Compound & Space group & Case & Functional & Remark & Result \\
\hline
monoclinic zirconium oxide & - & Sb substituting for Zr (SbZr), lowest formation energy configuration for each q & r2SCAN meta-GGA & not checked against measurements & transition level ε(+1/−1) measured from the VBM 2.48 eV; pressure coefficient of ε(+1/-1) − E$_V$ 36 meV/GPa; pressure coefficient of the depth of the (+1/-1) charge transition level below the conduction band edge -35 meV/GPa \\
3C-carborundum & F$\bar{4}$3m, No. 216 & Zn substituting for C (ZnC) & DD-RSH-CAM & - & transition level ε(+4/+2) measured from the VBM 0.75 eV; transition level ε(+4/+2) measured down from the CBM 1.69 eV; transition level ε(+2/+1) measured from the VBM 1.16 eV; transition level ε(+2/+1) measured down from the CBM 1.29 eV; transition level ε(+1/0) measured from the VBM 2.01 eV; transition level ε(+1/0) measured down from the CBM 0.44 eV \\